At the PBE level, Ca₃InNi₅ (Imma) shows a heat of formation of -0.2 eV per atom.
According to r2SCAN, K₂La₄O₁₅Ti₄ (P4/mmm) has a heat of formation of -3.4 eV per atom.